Relaxed structures from a DFT study of interstitial O near the interface of SiO2 on Si(111)

They can include metastable forms and reference structures, such as a clean host or a free molecule. Learned potentials proposed many of the starting structures, and made any amorphous part.

A periodic cell (H6O86Si182, charge -2), relaxed in r2SCAN:
274
Lattice="11.5491 0 0 0 13.3358 0 -0.2515 0.7446 30.4363" pbc="T T T"
Si 7.723 12.9 0.321
Si 9.254 10.48 0.406
Si 9.427 3.538 0.56
Si 11.482 0.3 0.721
Si 1.947 3.448 0.746
Si 0.001 6.958 0.731
Si 1.725 10.227 0.75
Si 5.512 10.256 0.726
Si 3.81 0.372 0.752
Si 3.723 6.905 0.766
Si 5.74 3.541 0.858
Si 7.588 6.822 0.861
Si 7.536 9.127 1.348
Si 7.622 2.244 1.408
Si 11.434 2.527 1.417
Si 9.599 5.761 1.421
Si 1.878 12.496 1.408
Si 5.698 12.476 1.442
Si 1.848 5.713 1.464
Si 3.645 9.123 1.522
Si 11.272 9.197 1.456
Si 5.635 5.773 1.576
Si 9.653 12.501 1.57
Si 3.829 2.487 1.727
Si 7.617 9.145 3.738
Si 7.652 2.498 3.757
Si 11.467 2.494 3.802
Si 1.863 5.78 3.834
Si 9.578 5.801 3.794
Si 11.465 9.137 3.794
Si 1.857 12.499 3.789
Si 5.719 12.511 3.804
Si 5.686 5.818 3.908
Si 3.757 9.147 3.862
Si 9.573 12.501 3.888
Si 3.797 2.478 4.021
Si 1.826 1.365 4.64
Si 9.544 1.397 4.626
Si 7.646 4.702 4.604
Si 11.478 4.699 4.628
Si 1.827 8.022 4.609
Si 9.538 8.035 4.578
Si 5.705 8.06 4.619
Si 3.783 11.394 4.6
Si 7.629 11.36 4.579
Si 11.496 11.359 4.608
Si 5.763 1.374 4.651
Si 3.771 4.716 4.706
Si 7.635 11.364 6.947
Si 1.837 1.362 7.001
Si 5.732 1.365 6.997
Si 9.561 1.384 6.981
Si 3.781 4.713 7.037
Si 7.645 4.725 6.96
Si 11.485 4.707 6.981
Si 1.856 8.027 6.962
Si 9.545 8.035 6.953
Si 5.71 8.054 6.979
Si -0.058 11.372 6.963
Si 3.782 11.385 6.969
Si 1.854 10.252 7.745
Si 9.561 10.26 7.749
Si 7.647 0.244 7.763
Si 11.463 0.249 7.786
Si 3.786 0.269 7.777
Si 1.848 3.59 7.781
Si 5.731 3.6 7.754
Si 9.554 3.606 7.761
Si 3.782 6.941 7.776
Si 7.626 6.937 7.779
Si 11.478 6.935 7.755
Si 5.708 10.276 7.763
Si 3.788 0.27 10.147
Si 11.463 0.25 10.145
Si 1.859 3.597 10.131
Si 5.74 3.6 10.101
Si 9.562 3.61 10.107
Si -0.052 6.938 10.115
Si 3.792 6.933 10.121
Si 7.633 6.942 10.145
Si 1.849 10.249 10.1
Si 5.715 10.277 10.123
Si 9.566 10.27 10.12
Si 7.642 13.582 10.116
Si -0.081 2.487 10.895
Si 3.809 2.519 10.892
Si 7.655 2.469 10.886
Si 1.872 5.82 10.916
Si 5.702 5.81 10.916
Si 9.574 5.835 10.893
Si -0.074 9.148 10.937
Si 3.779 9.16 10.881
Si 7.643 9.173 10.922
Si 1.85 12.465 10.889
Si 5.717 12.49 10.936
Si 9.536 12.479 10.96
Si -0.07 2.491 13.24
Si 3.828 2.547 13.242
Si 7.675 2.465 13.235
Si 9.598 5.838 13.238
Si 3.776 9.161 13.221
Si 1.843 12.45 13.235
Si 1.89 5.82 13.279
Si 5.7 5.802 13.277
Si -0.083 9.14 13.316
Si 7.651 9.18 13.284
Si 5.718 12.493 13.305
Si 9.514 12.491 13.337
Si 1.898 1.375 13.857
Si 7.677 4.7 13.934
Si 5.729 1.409 14.032
Si -0.039 4.707 14.039
Si 5.707 8.052 13.954
Si 3.778 11.364 14.034
Si 9.582 1.39 14.125
Si 1.879 8.041 14.056
Si 9.527 8.022 14.127
Si -0.109 11.376 14.074
Si 3.781 4.733 14.195
Si 7.602 11.365 14.203
Si 1.939 1.353 16.142
Si 7.708 4.671 16.246
Si 5.706 8.057 16.271
Si 5.729 1.426 16.377
Si -0.002 4.719 16.39
Si 1.897 8.049 16.413
Si 3.75 11.354 16.382
Si 11.383 11.371 16.433
Si 9.614 1.416 16.523
Si 9.499 7.961 16.519
Si 3.783 4.743 16.648
Si 7.561 11.347 16.632
Si 3.812 13.594 17.045
Si 7.475 6.81 17.142
Si 1.774 10.286 17.108
Si 0.077 13.628 17.082
Si 1.828 3.453 17.182
Si 5.817 3.658 17.166
Si 9.625 3.69 17.243
Si -0.024 6.94 17.182
Si 7.617 13.66 17.203
Si 3.867 7.066 17.32
Si 5.568 10.17 17.29
Si 9.501 10.169 17.323
H 3.768 13.625 18.526
O 6.96 6.502 18.705
O 1.645 10.324 18.743
O 0.545 13.784 18.669
O 7.43 0.558 18.831
O 1.544 2.983 18.762
O 6.175 3.901 18.773
O 9.729 3.924 18.886
O 4.143 7.469 18.925
O 5.251 9.874 18.908
O 9.561 9.93 18.973
Si 0.174 6.841 19.512
Si 1.209 1.618 19.575
Si 6.588 5.214 19.641
H 1.214 5.856 19.894
Si 4.541 8.752 19.871
O 10.258 6.296 20.05
O 0.606 8.3 20.138
O 7.992 11.679 20.068
Si 9.531 4.841 20.218
Si 1.613 9.582 20.168
Si 8.034 13.285 20.186
O 2.545 1.057 20.293
Si 8.906 10.384 20.381
O 9.544 13.803 20.386
O 7.939 4.936 20.485
O 3.141 9.214 20.54
O 5.319 5.468 20.621
O 0.145 1.901 20.752
O 7.981 9.257 21.071
O 5.526 8.524 21.158
O 1.115 10.67 21.243
O 10.05 10.738 21.441
Si 10.647 0.903 21.477
O 10.165 4.164 21.517
O 7.201 13.757 21.452
O 4.769 1.342 21.58
Si 3.171 1.415 21.733
O -0.156 12.905 21.991
Si 6.703 9.205 22.07
Si -0.123 11.291 22.056
O 2.721 2.912 22.164
Si 5.196 5.579 22.232
Si 6.045 0.878 22.445
O 1.351 6.753 22.637
O 6.311 10.689 22.589
O 10.032 1.804 22.681
O 6.622 6.192 22.654
O 3.92 6.461 22.727
Si 10.443 3.374 22.886
O 5.171 4.135 22.942
O 2.636 13.727 22.875
H 0.594 7.186 23.04
O 0.435 3.475 23.268
O 6.624 2.053 23.37
O 5.61 13.018 23.408
O 7.07 8.474 23.488
Si 1.998 3.36 23.551
Si 2.563 6.308 23.625
O -0.012 10.797 23.573
Si 6.052 11.567 23.928
Si 7 6.945 24.021
Si 5.988 3.343 24.086
O 9.675 4.066 24.103
O 2.525 4.766 24.078
Si 2.242 0.656 24.438
O 8.414 6.385 24.601
O 2.297 2.249 24.682
O 0.726 13.537 24.696
O 7.207 4.126 24.775
O 4.807 11.021 24.79
O 2.292 10.841 24.934
O 7.343 11.686 24.901
H 9.849 13.006 24.904
O 2.409 7.101 25.03
Si 0.717 10.518 24.983
Si 8.636 4.823 25.056
O 5.779 6.635 25.059
O 4.916 2.979 25.231
O 0.609 8.944 25.268
O 3.29 13.207 25.38
Si 3.536 11.617 25.596
Si 11.091 12.994 25.672
Si 1.479 7.87 26.112
O 0.017 11.482 26.075
Si 7.538 11.929 26.508
O 9.135 4.756 26.586
Si 5.727 6.246 26.649
Si 4.997 3.257 26.83
O 8.952 11.27 26.928
O 7.525 13.496 26.854
O 5.77 4.674 27.001
O 0.367 7.021 26.955
O 10.934 13.916 26.972
O 7.064 6.959 27.161
O 2.462 8.549 27.202
O 3.739 11.38 27.177
O 4.356 6.762 27.29
O 6.334 11.221 27.28
O 8.361 2.511 27.439
O 5.798 2.033 27.472
O 3.558 3.321 27.533
O 10.615 9.228 27.547
Si 7.247 1.427 27.819
O 10.851 3.11 27.785
Si 9.349 3.715 27.829
O 1.519 1.775 27.922
Si 3.756 8.047 28.048
O 4.899 9.177 28.009
Si 9.383 10.169 28.035
Si 4.995 10.787 28.031
Si -0.078 1.638 28.062
Si 10.913 7.709 28.054
O 9.476 6.968 28.169
O 8.096 9.183 28.202
Si 7.978 7.577 28.316
Si 2.657 2.636 28.686
O 9.086 4.31 29.311
O 7.276 1.202 29.392
O 9.815 10.792 29.44
O 11.051 1.068 29.507
O 0.022 7.688 29.518
O 3.372 7.662 29.548
O 4.962 11.286 29.545
O 3.507 1.582 29.585
O 1.967 3.816 29.572
O 7.23 7.217 29.678
H 1.55 10.943 29.692
H 5.301 4.315 29.81
O 7.822 12.175 30

A periodic cell (H6O86Si182, charge -2), relaxed in r2SCAN:
274
Lattice="11.5491 0 0 0 13.3358 0 -0.2515 0.7446 30.4363" pbc="T T T"
Si 7.747 0.195 0.242
Si 9.427 3.568 0.446
Si 11.476 0.224 0.685
Si 3.812 0.346 0.745
Si 1.927 3.428 0.71
Si 0.025 6.881 0.731
Si 3.764 6.94 0.747
Si 9.593 10.254 0.679
Si 5.587 10.364 0.705
Si 5.665 3.575 0.821
Si 7.602 6.849 0.842
Si 1.853 10.265 0.751
Si 11.397 2.487 1.335
Si 7.574 9.166 1.328
Si 7.597 2.362 1.359
Si 9.593 5.752 1.413
Si 9.517 12.473 1.41
Si 5.79 12.576 1.417
Si 1.899 5.697 1.457
Si 3.756 9.149 1.544
Si 11.486 9.114 1.486
Si 1.881 12.509 1.464
Si 5.652 5.793 1.577
Si 3.795 2.469 1.713
Si 7.607 2.455 3.741
Si 11.437 2.475 3.736
Si 7.602 9.152 3.73
Si 1.86 5.758 3.824
Si 9.565 5.779 3.782
Si 11.46 9.127 3.833
Si 1.842 12.473 3.822
Si 5.662 12.482 3.776
Si 9.516 12.47 3.768
Si 5.672 5.806 3.905
Si 3.756 9.141 3.88
Si 3.772 2.462 4.006
Si 5.72 1.334 4.644
Si 1.792 1.355 4.621
Si 9.523 1.357 4.564
Si 7.627 4.671 4.576
Si 11.467 4.67 4.6
Si 1.831 7.996 4.606
Si 5.701 8.045 4.621
Si 9.513 8.015 4.565
Si 3.761 11.375 4.637
Si 7.588 11.364 4.565
Si 11.443 11.367 4.583
Si 3.762 4.694 4.703
Si 9.538 1.354 6.933
Si 7.629 4.693 6.938
Si 9.53 8.02 6.943
Si 7.614 11.349 6.934
Si 11.454 11.355 6.946
Si 1.812 1.348 6.985
Si 5.708 1.344 6.989
Si 3.767 4.694 7.032
Si 11.47 4.683 6.958
Si 1.838 8.008 6.959
Si 5.703 8.039 6.978
Si 3.757 11.361 6.991
Si 7.627 0.227 7.75
Si 5.714 3.576 7.748
Si 9.539 3.575 7.734
Si 11.459 6.91 7.744
Si 1.82 10.233 7.742
Si 9.534 10.242 7.748
Si 11.437 0.232 7.767
Si 3.759 0.252 7.771
Si 1.83 3.573 7.772
Si 3.771 6.924 7.766
Si 7.614 6.909 7.764
Si 5.693 10.258 7.766
Si 3.766 0.252 10.14
Si 1.841 3.579 10.122
Si 5.725 3.581 10.096
Si 9.545 3.584 10.087
Si -0.072 6.915 10.109
Si 3.775 6.916 10.114
Si 7.617 6.917 10.133
Si 1.819 10.224 10.1
Si 9.545 10.247 10.121
Si 5.699 10.254 10.124
Si 7.624 13.564 10.105
Si 11.44 13.566 10.128
Si 7.64 2.45 10.883
Si 3.791 2.501 10.885
Si 11.45 2.465 10.883
Si 1.855 5.801 10.91
Si 5.685 5.79 10.912
Si 9.554 5.808 10.887
Si 3.76 9.139 10.879
Si 7.624 9.146 10.923
Si 11.45 9.121 10.945
Si 1.826 12.443 10.877
Si 5.699 12.472 10.926
Si 9.516 12.46 10.954
Si 7.661 2.448 13.235
Si -0.087 2.47 13.227
Si 3.812 2.53 13.234
Si 9.576 5.816 13.237
Si 3.761 9.136 13.223
Si 1.823 12.428 13.223
Si 1.875 5.801 13.275
Si 5.684 5.782 13.276
Si -0.106 9.112 13.328
Si 7.634 9.151 13.289
Si 5.702 12.473 13.294
Si 9.496 12.47 13.331
Si 1.881 1.355 13.843
Si 5.711 1.39 14.021
Si -0.058 4.687 14.027
Si 7.657 4.68 13.95
Si 5.692 8.026 13.974
Si 3.761 11.344 14.021
Si 9.569 1.369 14.124
Si 1.864 8.019 14.064
Si 9.502 7.995 14.15
Si 11.421 11.355 14.069
Si 3.765 4.714 14.196
Si 7.582 11.341 14.197
Si 1.927 1.335 16.126
Si 7.688 4.646 16.268
Si 5.693 8.025 16.298
Si 5.712 1.401 16.364
Si -0.02 4.7 16.375
Si 1.884 8.024 16.422
Si 3.735 11.332 16.367
Si 11.366 11.349 16.428
Si 9.607 1.392 16.522
Si 9.467 7.929 16.553
Si 7.542 11.321 16.626
Si 3.773 4.724 16.653
Si 3.796 13.571 17.032
Si 1.761 10.267 17.096
Si 0.074 13.605 17.08
Si 1.813 3.439 17.16
Si 5.8 3.623 17.184
Si 9.616 3.667 17.244
Si 7.44 6.765 17.21
Si -0.04 6.915 17.18
Si 7.603 13.637 17.182
Si 3.852 7.043 17.349
Si 5.546 10.147 17.292
Si 9.485 10.152 17.33
H 3.748 13.602 18.512
O 1.521 2.981 18.736
O 1.647 10.322 18.728
O 0.577 13.763 18.654
O 7.403 0.538 18.804
O 6.146 3.837 18.793
O 6.904 6.425 18.762
O 9.738 3.907 18.88
O 5.215 9.859 18.906
O 4.14 7.439 18.955
O 9.553 9.952 18.98
Si 0.137 6.84 19.513
Si 1.212 1.616 19.561
Si 6.561 5.122 19.707
H 1.165 5.862 19.936
Si 4.519 8.743 19.891
O 10.206 6.303 20.017
O 0.56 8.314 20.102
O 7.951 11.674 20.075
Si 9.536 4.823 20.217
Si 1.586 9.582 20.155
Si 8.021 13.282 20.161
O 2.564 1.101 20.277
O 9.551 13.762 20.312
Si 8.885 10.392 20.39
O 7.944 4.852 20.503
O 3.107 9.196 20.537
O 0.125 1.893 20.712
O 5.312 5.291 20.735
O 7.969 9.247 21.057
O 5.506 8.553 21.178
O 1.081 10.681 21.211
Si 10.615 0.902 21.43
O 7.222 13.816 21.419
O 10.249 4.191 21.498
O 10.022 10.756 21.457
O 4.801 1.435 21.552
Si 3.201 1.494 21.706
Si -0.14 11.313 22.045
O -0.174 12.926 21.979
O 2.738 2.999 22.107
Si 6.707 9.21 22.084
Si 5.189 5.488 22.35
Si 6.066 0.932 22.42
O 9.934 1.813 22.587
O 1.405 6.994 22.608
O 6.378 10.699 22.628
O 6.631 6.125 22.677
O 3.929 6.439 22.761
Si 10.442 3.346 22.857
O 2.674 13.808 22.853
H 0.663 7.445 23.019
O 5.105 4.13 23.224
O 0.43 3.254 23.258
O 5.602 13.04 23.327
O 6.664 2.081 23.36
Si 1.996 3.387 23.507
O 7.079 8.438 23.468
Si 2.536 6.395 23.612
O 0.015 10.834 23.561
Si 6.091 11.633 23.929
O 2.319 4.857 24.005
Si 7.031 6.915 24.021
O 9.729 4.099 24.064
Si 6.066 3.289 24.241
Si 2.32 0.743 24.429
O 2.461 2.338 24.645
O 8.462 6.404 24.595
O 0.794 13.661 24.698
O 7.287 4.156 24.791
O 4.85 11.069 24.788
H 9.915 13.088 24.837
O 2.33 10.902 24.912
O 7.356 11.848 24.912
O 2.397 7.153 25.041
Si 0.751 10.598 24.974
Si 8.716 4.843 25.065
O 5.805 6.625 25.06
O 0.618 9.034 25.302
O 3.349 13.261 25.359
O 5.202 2.766 25.489
Si 3.576 11.672 25.581
Si 11.138 13.093 25.635
O 0.061 11.581 26.048
Si 1.486 7.944 26.123
Si 7.577 12.071 26.528
O 9.273 4.803 26.568
Si 5.76 6.27 26.654
O 8.964 11.297 26.897
O 7.656 13.601 26.94
O 10.94 13.983 26.945
O 0.344 7.138 26.962
Si 5.215 3.224 27.06
O 5.86 4.723 27.056
O 7.068 7.062 27.138
O 2.487 8.595 27.211
O 3.768 11.432 27.165
O 8.261 2.615 27.268
O 4.377 6.785 27.284
O 6.379 11.313 27.285
O 3.696 3.334 27.605
O 1.538 1.91 27.778
Si 9.29 3.703 27.805
O 10.643 9.376 27.779
O 10.794 3.095 27.947
O 4.953 9.22 27.911
O 5.967 2.184 27.988
Si 3.808 8.098 28.015
Si 5.039 10.836 27.995
Si -0.036 1.661 28.056
Si 10.914 7.794 28.09
Si 9.326 10.283 28.093
Si 7.433 1.395 28.164
O 9.472 7.076 28.155
Si 7.968 7.647 28.311
O 8.077 9.257 28.27
Si 2.681 2.654 28.649
O 9.034 4.477 29.237
O 6.73 13.609 29.353
O -0.201 0.934 29.484
O 8.458 1.748 29.494
O 1.99 3.839 29.548
O 0.053 7.632 29.535
O 3.445 7.751 29.538
O 9.513 11.095 29.47
O 4.962 11.223 29.541
O 3.391 1.533 29.589
O 7.219 7.244 29.668
H 1.622 10.962 29.695
H 5.226 4.385 29.781

A periodic cell (H6O86Si182), relaxed in r2SCAN:
274
Lattice="11.5491 0 0 0 13.3358 0 -0.2515 0.7446 30.4363" pbc="T T T"
Si 0.205 0.47 0.532
Si 9.561 3.598 0.548
O 10.324 13.075 0.558
Si 7.449 0.177 0.669
Si 3.716 0.404 0.732
Si 2.003 3.54 0.73
Si 0.008 6.89 0.728
Si 3.756 6.937 0.719
Si 9.5 10.164 0.69
Si 1.807 10.267 0.702
Si 5.563 10.339 0.664
Si 5.684 3.568 0.822
Si 7.568 6.783 0.803
Si 7.51 9.086 1.312
Si 7.655 2.433 1.391
Si 11.527 2.595 1.44
Si 1.901 5.768 1.497
Si 9.583 5.785 1.466
Si 11.452 9.122 1.487
Si 3.721 9.155 1.49
Si 9.242 12.322 1.526
Si 1.874 12.492 1.461
Si 5.548 12.521 1.496
Si 5.629 5.778 1.576
Si 3.815 2.493 1.738
Si 7.595 9.138 3.724
Si 7.641 2.46 3.78
Si 11.479 2.491 3.81
Si 9.572 5.792 3.825
Si 3.759 9.145 3.844
Si 11.461 9.128 3.837
Si 1.844 12.492 3.822
Si 5.66 12.494 3.85
Si 9.527 12.468 3.846
Si 1.866 5.774 3.855
Si 5.676 5.811 3.906
Si 3.787 2.479 4.029
Si 9.553 1.366 4.601
Si 7.631 4.686 4.594
Si 11.478 4.69 4.643
Si 1.839 8.012 4.613
Si 5.694 8.05 4.621
Si 9.514 8.03 4.583
Si 7.591 11.344 4.589
Si 3.746 11.367 4.642
Si 11.465 11.361 4.603
Si 1.823 1.359 4.66
Si 5.735 1.359 4.669
Si 3.77 4.71 4.722
Si 1.829 1.352 7.017
Si 5.723 1.354 7.013
Si 9.552 1.363 6.966
Si 3.775 4.703 7.049
Si 7.634 4.697 6.956
Si 11.478 4.697 6.992
Si 1.848 8.022 6.967
Si 5.702 8.044 6.981
Si 9.533 8.031 6.958
Si 7.612 11.348 6.957
Si 3.761 11.365 7
Si 11.466 11.362 6.964
Si 7.639 0.23 7.764
Si 11.451 0.236 7.786
Si 3.775 0.254 7.786
Si 1.841 3.581 7.791
Si 5.72 3.586 7.766
Si 9.547 3.586 7.754
Si 3.774 6.933 7.777
Si 7.616 6.918 7.767
Si 11.467 6.927 7.755
Si 1.828 10.241 7.757
Si 5.692 10.259 7.779
Si 9.541 10.252 7.759
Si 1.85 3.585 10.138
Si 5.732 3.587 10.11
Si 9.552 3.593 10.104
Si -0.064 6.927 10.117
Si 3.781 6.923 10.125
Si 7.622 6.925 10.136
Si 1.829 10.234 10.111
Si 5.703 10.259 10.136
Si 9.552 10.257 10.13
Si 7.633 13.568 10.119
Si 11.451 13.572 10.146
Si 3.779 0.256 10.153
Si -0.091 2.473 10.893
Si 3.8 2.506 10.893
Si 7.647 2.455 10.889
Si 1.86 5.81 10.917
Si 5.692 5.798 10.917
Si 9.561 5.82 10.887
Si -0.092 9.132 10.948
Si 3.764 9.146 10.887
Si 7.632 9.154 10.924
Si 1.838 12.451 10.887
Si 5.708 12.475 10.937
Si 9.526 12.467 10.966
Si -0.081 2.476 13.236
Si 3.82 2.533 13.241
Si 7.666 2.453 13.237
Si 9.583 5.826 13.235
Si 3.764 9.144 13.226
Si 1.836 12.436 13.232
Si 1.878 5.809 13.28
Si 5.692 5.788 13.278
Si -0.098 9.123 13.327
Si 7.642 9.16 13.288
Si 5.709 12.478 13.305
Si 9.506 12.477 13.342
Si 1.889 1.362 13.849
Si 7.668 4.686 13.944
Si 5.72 1.394 14.027
Si -0.056 4.695 14.026
Si 5.697 8.036 13.958
Si 3.769 11.348 14.033
Si 9.572 1.378 14.125
Si 1.867 8.028 14.064
Si 9.512 8.005 14.142
Si -0.113 11.363 14.07
Si 3.771 4.72 14.189
Si 7.591 11.348 14.201
Si 1.933 1.341 16.132
Si 7.703 4.652 16.26
Si 5.696 8.035 16.275
Si 5.719 1.406 16.37
Si -0.021 4.71 16.373
Si 1.884 8.032 16.421
Si 3.744 11.335 16.381
Si 11.386 11.359 16.427
Si 9.603 1.401 16.52
Si 9.479 7.946 16.54
Si 3.777 4.727 16.637
Si 7.551 11.33 16.627
Si 3.803 13.576 17.035
Si 1.813 3.452 17.15
Si 1.772 10.27 17.117
Si 0.067 13.618 17.067
Si 5.806 3.634 17.161
Si 7.453 6.785 17.168
Si -0.039 6.922 17.18
Si 7.606 13.642 17.195
Si 9.624 3.669 17.256
Si 3.855 7.043 17.318
Si 5.561 10.147 17.291
Si 9.503 10.17 17.309
H 3.766 13.603 18.513
O 0.534 13.79 18.649
O 1.505 3.006 18.727
O 6.92 6.462 18.721
O 7.418 0.539 18.821
O 6.154 3.86 18.768
O 1.66 10.311 18.752
O 9.752 3.892 18.898
O 4.139 7.428 18.924
O 5.246 9.839 18.905
O 9.595 9.988 18.959
Si 1.195 1.637 19.54
Si 0.171 6.814 19.509
Si 6.57 5.16 19.655
H 1.213 5.83 19.885
Si 4.546 8.71 19.87
O 10.257 6.269 20.054
O 0.604 8.278 20.116
O 7.976 11.682 20.104
O 2.555 1.097 20.22
Si 9.534 4.813 20.229
Si 1.622 9.551 20.171
Si 8.043 13.291 20.177
O 9.565 13.786 20.335
Si 8.918 10.395 20.369
O 7.937 4.888 20.471
O 3.15 9.175 20.544
O 0.144 1.912 20.729
O 5.309 5.366 20.662
O 8.007 9.221 20.995
O 5.552 8.465 21.139
O 1.117 10.623 21.261
Si 10.655 0.893 21.437
O 4.805 1.379 21.48
O 10.047 10.733 21.454
O 7.257 13.833 21.45
Si 3.207 1.468 21.64
O 10.15 4.169 21.559
O -0.126 12.903 21.939
Si 6.757 9.133 22.022
Si -0.116 11.292 22.04
O 2.756 2.969 22.071
Si 5.197 5.511 22.271
Si 6.023 0.853 22.39
O 10.018 1.772 22.649
O 6.659 6.074 22.649
O 1.405 6.847 22.564
O 6.372 10.597 22.591
O 3.957 6.457 22.75
O 2.702 13.767 22.786
Si 10.466 3.326 22.888
H 0.616 7.247 22.934
O 5.11 4.1 23.06
O 0.469 3.362 23.232
O 5.558 12.917 23.236
O 7.19 8.379 23.408
O 6.5 1.948 23.458
Si 2.041 3.38 23.475
Si 2.561 6.355 23.591
O -0.014 10.862 23.581
Si 6.071 11.537 23.865
O 2.451 4.814 24.029
Si 7.075 6.872 23.974
Si 5.968 3.284 24.156
O 9.773 3.991 24.175
Si 2.35 0.7 24.352
O 2.462 2.289 24.591
O 8.46 6.297 24.616
O 0.824 13.606 24.618
O 7.264 4.034 24.713
O 4.857 10.996 24.779
O 7.352 11.769 24.849
O 2.321 10.873 24.907
O 5.832 6.631 25.008
O 2.367 7.153 24.999
Si 0.734 10.606 24.977
H 9.923 13.18 24.963
Si 8.665 4.732 25.057
O 0.584 9.048 25.325
O 3.378 13.225 25.298
O 5.036 3.002 25.443
Si 3.582 11.636 25.542
Si 11.214 13.126 25.644
Si 1.477 7.944 26.092
O 0.076 11.603 26.072
Si 7.563 11.969 26.449
O 9.021 4.603 26.629
Si 5.813 6.367 26.608
O 11.182 0.743 26.938
O 8.96 11.283 26.909
O 7.558 13.532 26.855
Si 5.277 3.406 26.989
O 6.049 4.832 27.041
O 0.348 7.138 26.958
O 7.055 7.266 27.072
O 3.776 11.425 27.138
O 4.409 6.809 27.241
O 2.493 8.585 27.182
O 6.381 11.237 27.246
O 1.815 2.162 27.543
O 6.113 2.244 27.71
O 11.033 3.292 27.703
O 3.912 3.583 27.798
O 10.652 9.39 27.826
Si 0.264 1.885 27.87
O 8.693 2.292 27.908
Si 9.481 3.695 27.889
Si 7.408 1.338 27.99
Si 3.781 8.07 28.016
Si 5.026 10.833 27.986
O 9.464 7.071 28.065
Si 10.912 7.792 28.074
O 4.9 9.228 28.061
Si 9.343 10.304 28.138
Si 7.98 7.676 28.296
O 8.108 9.281 28.394
Si 2.802 2.808 28.653
O 9.271 4.424 29.326
O 0.259 1.368 29.389
O 0.009 7.587 29.534
O 3.385 7.641 29.511
O 9.503 11.155 29.5
O 5.06 11.389 29.494
O 7.274 14.036 29.465
O 3.426 1.605 29.567
O 2.02 3.916 29.566
O 7.251 7.154 29.628
H 1.567 10.986 29.646
H 5.285 4.353 29.78
